Relaxed structures from a DFT study of C on Si's site next to S on Si's site in Si (Fd-3m)

They can include metastable forms and reference structures, such as a clean host or a free molecule. Learned potentials proposed many of the starting structures, and made any amorphous part.

A periodic cell (CSSi254), relaxed in DD-r2SCAN (8.5% exact exchange):
256
Lattice="-10.8755 10.8755 10.8755 10.8755 -10.8755 10.8755 10.8755 10.8755 -10.8755" pbc="T T T"
Si 8.158 10.872 -8.151
Si 6.804 9.513 -6.786
Si 12.226 9.512 -6.798
Si 10.866 5.435 -5.434
Si 8.167 8.154 -5.42
Si 13.589 8.155 -5.44
Si 5.453 10.878 -5.422
Si 6.796 6.79 -4.081
Si 12.232 6.8 -4.074
Si 4.082 9.517 -4.076
Si 9.535 9.517 -4.052
Si 6.82 12.235 -4.053
Si 10.866 2.722 -2.721
Si 2.72 5.443 -2.713
Si 8.159 5.44 -2.717
Si 13.589 5.421 -2.736
Si 5.442 8.156 -2.718
Si 10.904 8.161 -2.681
Si 2.723 10.881 -2.72
Si 8.196 10.883 -2.674
Si 5.44 13.612 -2.729
Si 20.392 1.354 -1.354
Si 1.365 4.078 -1.354
Si 6.796 4.075 -1.367
Si 12.232 4.082 -1.357
Si 17.687 4.053 -1.374
Si 4.081 6.802 -1.355
Si 9.517 6.804 -1.352
Si 1.364 9.521 -1.358
Si 6.803 9.517 -1.356
Si 4.081 12.246 -1.366
Si 5.44 0.006 -0.002
Si 16.309 -0.003 0.004
Si 2.725 2.716 0.001
Si 8.167 2.736 -0.002
Si 13.589 2.716 -0.001
Si 19.037 2.707 0.006
Si 0.012 5.433 0.006
Si 5.442 5.438 0
Si 16.33 5.398 -0.016
Si 10.904 5.476 0.004
Si 2.722 8.161 0.004
Si 8.162 8.165 0.009
Si 0.003 10.881 -0.001
Si 5.44 10.881 -0.002
Si 2.716 13.61 -0.015
Si 2.713 19.03 -0.002
Si 0.003 21.745 0.001
Si 4.076 -1.357 1.356
Si 14.951 -1.363 1.362
Si 1.362 1.357 1.359
Si 6.804 1.371 1.357
Si 12.226 1.358 1.355
Si 17.671 1.355 1.365
Si -1.349 4.068 1.358
Si 4.082 4.08 1.361
Si 9.535 4.105 1.361
Si 14.955 4.071 1.359
Si 1.364 6.799 1.365
Si 6.803 6.801 1.361
Si 12.271 6.849 1.385
Si -1.352 9.515 1.359
Si 4.082 9.519 1.362
Si 9.529 9.52 1.364
Si 1.361 12.244 1.355
Si 6.803 12.233 1.36
Si 4.077 14.956 1.356
Si 1.348 17.666 1.357
Si -1.361 20.388 1.361
Si 5.434 -2.715 2.716
Si 16.316 -2.721 2.725
Si 2.719 0 2.721
Si 8.158 0.005 2.716
Si 13.595 0.002 2.719
Si 0.006 2.712 2.725
Si 5.453 2.734 2.722
Si 10.877 2.727 2.718
Si 16.315 2.716 2.724
Si -2.702 5.421 2.725
Si 2.722 5.436 2.725
Si 13.6 5.439 2.714
Si 8.196 5.483 2.726
Si 0.003 8.155 2.724
Si 5.44 8.154 2.725
Si 10.978 8.289 2.741
Si 2.717 10.875 2.719
Si 8.167 10.883 2.726
Si -0.008 13.593 2.718
Si 5.437 13.592 2.713
Si 2.713 16.312 2.716
Si -0.015 19.017 2.722
Si 9.516 -4.073 4.073
Si 6.796 -1.354 4.074
Si 12.238 -1.36 4.076
Si -1.36 1.359 4.084
Si 4.083 1.368 4.077
Si 9.515 1.365 4.079
Si 14.958 1.358 4.088
Si -4.081 4.082 4.081
Si 1.359 4.079 4.084
Si 6.82 4.103 4.079
Si 12.235 4.087 4.079
Si -1.363 6.8 4.081
Si 4.081 6.79 4.09
Si 9.583 6.869 4.066
Si 1.361 9.512 4.088
Si 6.803 9.517 4.076
Si -1.368 12.235 4.079
Si 4.079 12.232 4.076
Si 1.354 14.955 4.079
Si 6.792 14.954 4.073
Si -1.384 17.65 4.079
Si 4.073 17.674 4.074
Si 10.87 -5.424 5.444
Si 8.161 -2.713 5.426
Si 13.601 -2.718 5.435
Si 0.001 -0.001 5.446
Si 5.439 0.005 5.435
Si 10.882 0.005 5.432
Si -2.717 2.722 5.448
Si 2.72 2.718 5.446
Si 8.159 2.728 5.441
Si 13.596 2.727 5.437
Si -0.003 5.435 5.448
Si 10.883 5.463 5.43
Si -2.757 8.161 5.409
Si 8.169 8.164 5.437
Si -0.008 10.874 5.437
Si 5.437 10.869 5.435
Si -2.744 13.587 5.43
Si 2.713 13.588 5.432
Si 8.143 13.6 5.444
Si 5.432 16.309 5.426
Si 5.44 5.428 5.455
Si 2.716 8.142 5.453
Si 12.248 6.869 6.73
Si -4.15 12.222 6.73
Si 9.517 -6.798 6.797
Si 14.942 -6.794 6.8
Si 6.812 -4.093 6.772
Si 12.241 -4.073 6.797
Si 4.079 -1.36 6.79
Si 9.527 -1.361 6.787
Si 1.359 1.359 6.806
Si 6.795 1.362 6.801
Si 12.235 1.365 6.798
Si -1.353 4.072 6.813
Si 4.077 4.06 6.824
Si 9.522 4.093 6.791
Si 14.953 4.105 6.779
Si -4.085 6.804 6.796
Si 1.359 6.774 6.822
Si 6.805 6.798 6.794
Si -1.386 9.517 6.779
Si 4.077 9.512 6.799
Si 9.513 9.528 6.8
Si 1.354 12.235 6.798
Si 6.792 12.229 6.797
Si -1.375 14.948 6.791
Si 4.08 14.943 6.787
Si 5.454 -2.735 8.117
Si 8.174 0.005 8.14
Si 13.587 5.483 8.118
Si -0.017 8.154 8.147
Si 10.876 8.164 8.145
Si -2.764 10.883 8.118
Si -5.446 13.594 8.145
Si 10.87 -8.151 8.171
Si 8.161 -5.442 8.152
Si 10.888 -2.713 8.152
Si 2.724 -0.005 8.158
Si 0.008 2.711 8.182
Si 5.434 2.69 8.195
Si 10.872 2.728 8.155
Si -2.721 5.44 8.155
Si 2.712 5.398 8.202
Si 8.155 5.435 8.159
Si -5.447 8.165 8.151
Si 5.438 8.152 8.157
Si 2.713 10.872 8.155
Si 8.151 10.874 8.162
Si 5.432 13.582 8.152
Si 4.128 -4.124 9.471
Si 9.542 -4.093 9.502
Si 6.842 -1.409 9.471
Si 9.512 1.362 9.519
Si -4.071 4.075 9.518
Si 6.79 4.077 9.523
Si 12.235 4.103 9.493
Si -6.798 6.801 9.51
Si -1.356 6.79 9.518
Si 4.077 6.791 9.52
Si 9.519 6.798 9.509
Si -4.082 9.517 9.51
Si 1.348 9.513 9.51
Si 6.793 9.514 9.521
Si -6.798 12.233 9.51
Si -1.384 12.235 9.493
Si 4.073 12.23 9.518
Si 1.395 -1.334 9.568
Si -1.292 1.347 9.588
Si 4.053 1.324 9.568
Si 1.372 4.011 9.588
Si 2.792 -2.773 10.822
Si 5.492 -0.073 10.822
Si 8.196 -2.735 10.859
Si -2.707 2.718 10.884
Si 8.119 2.69 10.88
Si -5.437 5.438 10.871
Si 0.001 5.426 10.884
Si 5.429 5.432 10.885
Si 10.858 5.428 10.874
Si -2.719 8.156 10.871
Si 2.713 8.155 10.873
Si 8.156 8.152 10.875
Si -0.015 10.878 10.861
Si 0.102 0.022 11.008
Si 2.697 2.616 11.008
S 4.218 -1.499 12.096
Si 6.842 -4.124 12.186
Si -1.362 4.081 12.247
Si 4.074 4.065 12.239
Si 9.49 4.06 12.236
Si -4.083 6.802 12.233
Si 1.362 6.791 12.236
Si 6.794 6.791 12.236
Si -1.361 9.517 12.231
Si 6.745 1.324 12.261
Si 1.487 1.232 12.567
Si 5.492 -2.773 13.522
Si 8.155 -0.005 13.589
Si 5.306 2.616 13.617
Si -0.005 2.724 13.609
Si -2.724 5.443 13.594
Si 2.712 5.428 13.602
Si 8.112 5.398 13.602
Si 0.003 8.158 13.588
C 2.36 0.358 13.953
Si 1.487 -1.028 14.827
Si 3.747 1.232 14.827
Si 4.053 -4.026 14.918
Si 6.745 -1.334 14.918
Si 6.726 4.011 14.941
Si -1.367 1.378 14.973
Si 1.341 4.086 14.973
Si 4.078 6.791 14.952
Si 2.697 -2.587 16.211
Si 5.306 0.022 16.211
Si 5.434 -5.4 16.285
Si -0.005 0.014 16.319
Si 2.705 2.724 16.319
Si 5.43 5.426 16.313
Si 4.074 -1.355 17.66
Si 1.341 1.378 17.681
Si 2.712 0.007 19.022
Si 1.362 -1.359 20.386

A periodic cell (CSSi254, charge +1, net moment 1 μB), relaxed in r2SCAN:
256
Lattice="-10.8885 10.8885 10.8885 10.8885 -10.8885 10.8885 10.8885 10.8885 -10.8885" pbc="T T T"
Si 10.89 10.883 -10.884
Si 9.525 9.524 -9.525
Si 8.167 10.886 -8.161
Si 6.812 9.526 -6.794
Si 12.24 9.523 -6.807
Si 10.879 5.442 -5.441
Si 8.175 8.163 -5.429
Si 13.605 8.166 -5.448
Si 5.459 10.891 -5.429
Si 6.805 6.799 -4.085
Si 12.248 6.808 -4.079
Si 4.087 9.53 -4.081
Si 9.545 9.528 -4.06
Si 6.827 12.25 -4.059
Si 10.879 2.725 -2.724
Si 8.168 5.445 -2.721
Si 13.604 5.429 -2.737
Si 5.447 8.165 -2.724
Si 10.914 8.169 -2.688
Si 2.725 10.894 -2.723
Si 8.203 10.892 -2.681
Si 5.447 13.625 -2.731
Si 4.084 1.361 -1.361
Si 20.415 1.354 -1.353
Si 1.368 4.084 -1.353
Si 6.805 4.081 -1.367
Si 12.248 4.087 -1.358
Si 17.707 4.059 -1.374
Si 4.086 6.804 -1.362
Si 9.528 6.811 -1.355
Si 1.366 9.533 -1.359
Si 6.808 9.529 -1.359
Si 4.085 12.261 -1.368
Si 5.448 0.004 0.001
Si 16.333 -0.002 0
Si 2.727 2.72 0.005
Si 8.175 2.737 -0.003
Si 13.605 2.719 0
Si 19.057 2.711 0.007
Si 0.011 5.442 0.007
Si 5.447 5.443 -0.001
Si 16.347 5.406 -0.014
Si 10.914 5.479 0.003
Si 2.724 8.166 0
Si 8.165 8.17 0.004
Si 0.003 10.894 0
Si 5.443 10.892 -0.003
Si 2.72 13.626 -0.014
Si 2.718 19.051 0.001
Si 4.083 -1.361 1.36
Si 9.525 -1.359 1.358
Si 14.972 -1.362 1.361
Si 1.364 1.358 1.362
Si 6.812 1.372 1.36
Si 12.24 1.359 1.357
Si 17.692 1.356 1.367
Si -1.352 4.074 1.359
Si 4.087 4.085 1.364
Si 9.545 4.106 1.362
Si 14.972 4.074 1.36
Si 1.366 6.807 1.367
Si 6.808 6.807 1.363
Si 12.285 6.851 1.388
Si -1.352 9.527 1.36
Si 4.085 9.527 1.361
Si 9.524 9.531 1.365
Si 6.805 12.249 1.36
Si 1.363 12.259 1.357
Si 4.081 14.974 1.358
Si 1.35 17.687 1.36
Si 5.444 -2.722 2.721
Si 10.89 -2.718 2.717
Si 16.336 -2.721 2.726
Si 2.724 -0.002 2.724
Si 8.167 0.005 2.72
Si 13.612 0.002 2.721
Si 0.005 2.717 2.728
Si 5.459 2.737 2.725
Si 10.888 2.727 2.721
Si 16.333 2.719 2.728
Si -2.707 5.429 2.729
Si 2.725 5.443 2.728
Si 13.614 5.441 2.719
Si 8.203 5.485 2.726
Si 0.003 8.166 2.728
Si 5.443 8.163 2.726
Si 10.971 8.289 2.731
Si -2.719 10.885 2.719
Si 2.72 10.887 2.721
Si 8.164 10.894 2.728
Si -0.005 13.611 2.721
Si 5.44 13.609 2.717
Si 2.717 16.332 2.72
Si -0.015 19.04 2.725
Si 9.526 -4.076 4.076
Si 14.973 -4.083 4.083
Si 6.803 -1.356 4.079
Si 12.253 -1.36 4.08
Si -1.363 1.362 4.088
Si 4.087 1.37 4.082
Si 9.526 1.366 4.084
Si 14.976 1.359 4.092
Si -4.086 4.087 4.085
Si 1.36 4.085 4.088
Si 6.827 4.107 4.084
Si 12.249 4.087 4.084
Si -1.365 6.808 4.085
Si 4.085 6.798 4.095
Si 9.589 6.868 4.074
Si 1.363 9.523 4.092
Si 6.805 9.526 4.083
Si 4.082 12.246 4.08
Si -1.365 12.25 4.084
Si 9.504 12.268 4.102
Si 1.356 14.973 4.084
Si 6.798 14.973 4.076
Si -1.385 17.672 4.084
Si 4.078 17.696 4.079
Si 8.169 -2.716 5.434
Si 13.616 -2.718 5.443
Si 0 -0.001 5.45
Si 5.445 0.006 5.441
Si 10.894 0.006 5.439
Si 2.723 2.722 5.45
Si 8.168 2.731 5.448
Si 13.612 2.727 5.444
Si 10.896 5.464 5.437
Si -2.757 8.169 5.419
Si 8.176 8.172 5.44
Si -0.005 10.887 5.444
Si 5.44 10.883 5.443
Si -2.742 13.603 5.437
Si 2.716 13.605 5.439
Si 5.438 16.33 5.434
Si 10.877 -5.422 5.456
Si -2.72 2.725 5.454
Si -0.003 5.442 5.454
Si 5.447 5.435 5.459
Si 2.719 8.152 5.46
Si 8.144 13.622 5.456
Si 12.259 6.868 6.744
Si -4.146 12.24 6.744
Si 9.527 -6.805 6.806
Si 6.819 -4.097 6.781
Si 12.256 -4.076 6.807
Si 4.084 -1.362 6.797
Si 9.537 -1.363 6.796
Si 1.36 1.362 6.809
Si 6.802 1.363 6.809
Si 12.249 1.366 6.807
Si -1.356 4.078 6.819
Si 4.082 4.065 6.828
Si 9.532 4.096 6.801
Si 14.971 4.106 6.788
Si -4.089 6.811 6.805
Si 1.361 6.783 6.829
Si 6.812 6.806 6.803
Si -6.809 9.531 6.809
Si -1.384 9.528 6.788
Si 4.081 9.524 6.808
Si 9.531 9.53 6.802
Si 6.798 12.243 6.807
Si 1.356 12.251 6.807
Si -1.374 14.967 6.801
Si 4.085 14.962 6.796
Si 5.459 -2.737 8.128
Si 13.607 5.485 8.13
Si -2.763 10.892 8.13
Si 10.877 -8.155 8.189
Si 8.169 -5.447 8.164
Si 13.609 -5.446 8.165
Si 10.899 -2.716 8.164
Si 2.725 -0.003 8.163
Si 8.181 0.007 8.152
Si 0.008 2.714 8.187
Si 5.441 2.697 8.201
Si 10.885 2.731 8.165
Si -2.723 5.445 8.165
Si 2.719 5.408 8.207
Si 8.165 5.443 8.167
Si -5.448 8.17 8.168
Si -0.015 8.163 8.158
Si 5.445 8.164 8.165
Si 10.892 8.172 8.157
Si 2.717 10.886 8.166
Si 8.168 10.89 8.165
Si -5.45 13.607 8.157
Si 5.438 13.6 8.164
Si 4.132 -4.126 9.485
Si 9.552 -4.097 9.514
Si 6.848 -1.41 9.485
Si 9.524 1.363 9.531
Si -4.077 4.081 9.528
Si 6.8 4.082 9.533
Si 12.249 4.107 9.505
Si -6.807 6.807 9.525
Si -1.359 6.799 9.528
Si 4.082 6.803 9.529
Si 9.53 6.806 9.521
Si -9.527 9.526 9.528
Si -4.085 9.529 9.525
Si 1.35 9.526 9.521
Si 6.806 9.524 9.527
Si 4.078 12.245 9.529
Si -1.385 12.25 9.505
Si 1.396 -1.335 9.573
Si 4.057 1.326 9.573
Si -1.3 1.351 9.591
Si 1.371 4.022 9.591
Si 2.788 -2.773 10.838
Si 5.495 -0.065 10.838
Si 8.205 -2.736 10.874
Si -2.713 2.718 10.894
Si 8.132 2.697 10.892
Si -5.443 5.443 10.886
Si 0.004 5.435 10.894
Si 5.441 5.446 10.892
Si 10.874 5.435 10.886
Si -2.721 8.165 10.886
Si 2.718 8.167 10.885
Si 8.168 8.164 10.888
Si -0.015 10.891 10.874
Si 0.083 0.009 11.011
Si 2.713 2.639 11.011
S 4.204 -1.482 12.129
Si 6.848 -4.126 12.201
Si -4.082 6.804 12.247
Si 1.361 6.805 12.249
Si 6.76 1.326 12.276
Si -1.357 4.079 12.253
Si 4.08 4.086 12.253
Si 9.505 4.065 12.25
Si 6.804 6.803 12.251
Si 1.472 1.25 12.539
Si 5.495 -2.773 13.545
Si 5.322 2.639 13.62
Si -0.011 2.733 13.649
Si -2.721 5.443 13.612
Si 2.716 5.446 13.617
Si 8.126 5.408 13.614
C 2.357 0.364 13.975
Si 4.057 -4.037 14.937
Si 6.76 -1.335 14.937
Si 1.472 -1.072 14.861
Si 3.794 1.25 14.861
Si 6.742 4.022 14.962
Si 1.343 4.107 14.99
Si 5.441 -5.41 16.308
Si 2.713 -2.6 16.25
Si -0.011 0.038 16.344
Si 5.322 0.009 16.25
Si 2.684 2.733 16.344
Si 5.439 5.435 16.329
Si 1.343 1.379 17.718
Si 4.08 4.079 17.69
Si 2.716 0.006 19.057

A periodic cell (CSSi254), relaxed in r2SCAN:
256
Lattice="-10.8885 10.8885 10.8885 10.8885 -10.8885 10.8885 10.8885 10.8885 -10.8885" pbc="T T T"
Si 8.168 10.885 -8.161
Si 6.812 9.525 -6.794
Si 12.241 9.523 -6.806
Si 10.879 5.442 -5.441
Si 8.176 8.164 -5.427
Si 13.606 8.165 -5.447
Si 5.459 10.891 -5.429
Si 6.804 6.798 -4.086
Si 12.247 6.808 -4.079
Si 4.087 9.528 -4.081
Si 9.546 9.529 -4.057
Si 6.828 12.25 -4.058
Si 10.879 2.725 -2.724
Si 2.723 5.45 -2.717
Si 8.169 5.446 -2.72
Si 13.605 5.428 -2.738
Si 5.449 8.166 -2.721
Si 10.917 8.17 -2.684
Si 2.726 10.894 -2.723
Si 8.205 10.896 -2.677
Si 5.447 13.628 -2.732
Si 20.416 1.355 -1.356
Si 1.367 4.083 -1.356
Si 6.804 4.08 -1.368
Si 12.247 4.087 -1.358
Si 17.708 4.057 -1.375
Si 4.086 6.81 -1.356
Si 9.529 6.812 -1.354
Si 1.366 9.533 -1.36
Si 6.811 9.528 -1.357
Si 4.086 12.261 -1.368
Si 5.447 0.006 -0.002
Si 16.329 -0.003 0.004
Si 2.728 2.719 0.001
Si 8.176 2.739 -0.002
Si 13.606 2.719 -0.001
Si 19.06 2.71 0.006
Si 0.012 5.439 0.006
Si 5.449 5.445 0
Si 16.349 5.405 -0.016
Si 10.917 5.482 0.004
Si 2.725 8.171 0.004
Si 8.172 8.175 0.009
Si 0.003 10.893 -0.001
Si 5.446 10.894 -0.002
Si 2.719 13.626 -0.015
Si 2.717 19.052 -0.002
Si 0.003 21.771 0.001
Si 4.08 -1.358 1.358
Si 14.969 -1.364 1.364
Si 1.364 1.358 1.361
Si 6.812 1.372 1.359
Si 12.241 1.36 1.357
Si 17.692 1.356 1.366
Si -1.351 4.073 1.36
Si 4.087 4.085 1.362
Si 9.546 4.109 1.363
Si 14.973 4.076 1.36
Si 1.366 6.807 1.366
Si 6.811 6.809 1.362
Si 12.285 6.857 1.386
Si -1.353 9.526 1.36
Si 4.086 9.53 1.364
Si 9.541 9.532 1.366
Si 6.811 12.247 1.362
Si 1.362 12.258 1.357
Si 4.082 14.973 1.357
Si 1.35 17.687 1.359
Si -1.363 20.412 1.362
Si 5.44 -2.718 2.719
Si 16.335 -2.724 2.728
Si 2.722 0 2.724
Si 8.168 0.005 2.719
Si 13.611 0.002 2.722
Si 0.006 2.716 2.728
Si 5.459 2.737 2.725
Si 10.89 2.73 2.721
Si 16.334 2.719 2.727
Si -2.706 5.428 2.728
Si 2.726 5.443 2.728
Si 13.616 5.446 2.717
Si 8.205 5.489 2.73
Si 0.003 8.165 2.727
Si 5.446 8.164 2.728
Si 10.991 8.297 2.744
Si 2.72 10.888 2.722
Si 8.176 10.895 2.729
Si -0.008 13.609 2.721
Si 5.443 13.608 2.716
Si 2.717 16.331 2.719
Si -0.015 19.04 2.725
Si 9.528 -4.078 4.077
Si 6.804 -1.356 4.079
Si 12.252 -1.362 4.081
Si -1.362 1.361 4.089
Si 4.087 1.37 4.082
Si 9.527 1.367 4.083
Si 14.976 1.36 4.092
Si -4.086 4.087 4.086
Si 1.361 4.084 4.089
Si 6.828 4.108 4.084
Si 12.25 4.092 4.083
Si -1.365 6.808 4.086
Si 4.086 6.798 4.095
Si 9.594 6.876 4.071
Si 1.362 9.523 4.092
Si 6.811 9.528 4.081
Si -1.37 12.249 4.083
Si 4.084 12.247 4.081
Si 1.355 14.972 4.083
Si 6.8 14.971 4.077
Si -1.386 17.671 4.084
Si 4.078 17.695 4.079
Si 8.171 -2.717 5.432
Si 13.617 -2.721 5.442
Si 5.446 0.005 5.442
Si 10.895 0.005 5.438
Si 8.169 2.731 5.448
Si 13.612 2.73 5.443
Si 10.896 5.47 5.437
Si -2.76 8.17 5.416
Si 8.178 8.174 5.444
Si -0.008 10.887 5.443
Si 5.443 10.882 5.442
Si -2.747 13.603 5.437
Si 2.717 13.604 5.438
Si 5.439 16.328 5.432
Si 10.883 -5.43 5.45
Si 0.001 -0.001 5.452
Si -2.72 2.725 5.454
Si 2.723 2.721 5.452
Si -0.003 5.442 5.454
Si 5.446 5.434 5.462
Si 2.719 8.151 5.46
Si 8.152 13.616 5.45
Si 12.262 6.876 6.739
Si -4.154 12.237 6.739
Si 9.528 -6.806 6.805
Si 14.961 -6.803 6.808
Si 6.82 -4.098 6.78
Si 12.256 -4.078 6.805
Si 4.084 -1.362 6.798
Si 9.538 -1.363 6.795
Si 1.361 1.361 6.814
Si 6.803 1.364 6.81
Si 12.25 1.367 6.806
Si -1.355 4.077 6.821
Si 4.082 4.065 6.832
Si 9.533 4.098 6.8
Si 14.97 4.109 6.787
Si -4.09 6.812 6.804
Si 1.361 6.782 6.83
Si 6.813 6.806 6.802
Si -1.387 9.529 6.787
Si 4.082 9.523 6.807
Si 9.525 9.538 6.808
Si 1.355 12.249 6.806
Si 6.8 12.243 6.805
Si -1.376 14.966 6.8
Si 4.085 14.961 6.795
Si 5.461 -2.739 8.127
Si 13.603 5.489 8.128
Si -2.767 10.896 8.128
Si 10.883 -8.161 8.181
Si 8.171 -5.449 8.162
Si 10.901 -2.717 8.162
Si 2.727 -0.005 8.168
Si 8.183 0.005 8.15
Si 0.008 2.714 8.192
Si 5.44 2.694 8.204
Si 10.885 2.731 8.164
Si -2.724 5.446 8.164
Si 2.715 5.405 8.211
Si 8.165 5.442 8.168
Si -5.453 8.175 8.161
Si -0.017 8.164 8.157
Si 5.445 8.162 8.167
Si 10.889 8.174 8.155
Si 2.717 10.885 8.165
Si 8.161 10.887 8.172
Si -5.452 13.61 8.155
Si 5.439 13.598 8.162
Si 4.133 -4.128 9.483
Si 9.553 -4.098 9.513
Si 6.85 -1.411 9.483
Si 9.523 1.364 9.53
Si -4.076 4.08 9.529
Si 6.798 4.082 9.535
Si 12.249 4.108 9.505
Si -6.806 6.809 9.522
Si -1.358 6.798 9.529
Si 4.082 6.799 9.531
Si 9.53 6.806 9.52
Si -4.087 9.528 9.522
Si 1.35 9.525 9.521
Si 6.801 9.525 9.532
Si -6.806 12.247 9.522
Si -1.386 12.25 9.505
Si 4.078 12.245 9.529
Si 1.397 -1.336 9.579
Si -1.294 1.348 9.599
Si 4.058 1.325 9.579
Si 1.374 4.017 9.599
Si 2.794 -2.777 10.834
Si 5.499 -0.072 10.834
Si 8.206 -2.739 10.872
Si -2.71 2.721 10.896
Si 8.129 2.694 10.893
Si -5.444 5.445 10.884
Si 0.001 5.432 10.896
Si 5.435 5.438 10.898
Si 10.871 5.434 10.886
Si -2.723 8.166 10.884
Si 2.717 8.164 10.886
Si 8.166 8.162 10.888
Si -0.015 10.891 10.874
Si 0.102 0.022 11.019
Si 2.7 2.62 11.019
S 4.216 -1.494 12.117
Si 6.85 -4.128 12.2
Si -4.088 6.81 12.247
Si -1.363 9.528 12.246
Si 6.754 1.325 12.275
Si -1.364 4.086 12.261
Si 4.079 4.07 12.254
Si 9.501 4.065 12.251
Si 1.363 6.799 12.25
Si 6.802 6.799 12.251
Si 1.487 1.235 12.579
Si 5.499 -2.777 13.539
Si 8.165 -0.005 13.605
Si 5.314 2.62 13.633
Si -0.005 2.727 13.626
Si -2.727 5.45 13.61
Si 2.715 5.435 13.618
Si 8.122 5.405 13.618
Si 0.003 8.167 13.605
C 2.359 0.364 13.974
Si 1.487 -1.032 14.846
Si 3.754 1.235 14.846
Si 4.058 -4.032 14.936
Si 6.754 -1.336 14.936
Si -1.369 1.379 14.99
Si 6.734 4.017 14.959
Si 1.343 4.091 14.99
Si 4.083 6.799 14.97
Si 2.7 -2.592 16.231
Si 5.314 0.022 16.231
Si 5.44 -5.406 16.305
Si -0.005 0.015 16.338
Si 2.707 2.727 16.338
Si 5.437 5.432 16.332
Si 4.079 -1.357 17.681
Si 1.343 1.379 17.702
Si 2.715 0.007 19.045
Si 1.363 -1.361 20.41
